Task: estimate the DFT-r2SCAN result for the Fe(B) defect in c-boron nitride (net spin moment: 0 μB for charge +1, 1 μB for charge 0, metastable defect configuration for charge 0) (remark: such values missed their lab check).
Answer: emission width at 0 K (electron capture at charge +1) 0.51 eV and emission width at 0 K (hole capture at charge 0) 0.52 eV

Task: estimate the HSE06 + transition-state theory with r²SCAN prefactors result for H interstitial in low-density amorphous InGaZnO4 (4.75 g/cm³) (168-atom supercell, sample 6) (remark: a learned potential made the glass; the activation energy is too high, to judge by measurements).
Answer: log10 of the diffusivity's Arrhenius prefactor in cm²/s (charge +1, 100 to 400 °C) -1.9